Simulation summary

| crystal | symmetry | system | theory | remark | result | expt. |
|---|---|---|---|---|---|---|
| Ta2La2O9 | C2/m | - | r²SCAN+rVV10 | doubtful | density of states N(E) averaged over approximately EF ± 0.4 eV 0.103 states/eV per atom | - |
| magnetite (ferrosoferric oxide) | Fd-3m | +2.4% strain applied along the [111] axis | GGA-PBE | not the ground state | density of states N(E) averaged over approximately EF ± 0.4 eV 0.945 states/eV per atom; spin polarisation of the electronic states near the Fermi level -33.65 %; largest local magnetic moment (spin contribution) 3.903 Bohr magnetons; E_strained − E_unstrained 3.033 meV/atom; tension-positive uniaxial stress 4.060 GPa | unstrained Fe3O4 (Fd-3m): ordered moment 3.82 μB (for Fe, A site, polarized neutron diffraction) |